Calculated properties

When the etch step (*O)SnF3 + H2O(g) → *OH + SnF3(OH)(g) (H2O breaking the last Sn-O back bond; once the site has reacted with 2 HF; Sn in place of the reacting Si atom; the site also has a dative bond to *OH) on hydroxylated α-cristobalite SiO2(101) (4.9 OH/nm², single silanols) (lateral cell size: 1.63 nm²) is calculated with HSE06-D3(BJ)//r2SCAN+rVV10 (remark: r2SCAN+rVV10 missed its lab check on barriers; a higher saddle may lie on the way; other bonds change too; the saddle may be that of another motion), the activation barrier (from the adsorbed state) is 0.82 eV, the transition-state energy (relative to the separated reactants) is -0.12 eV and the reverse barrier (from an intermediate) is 0.53 eV.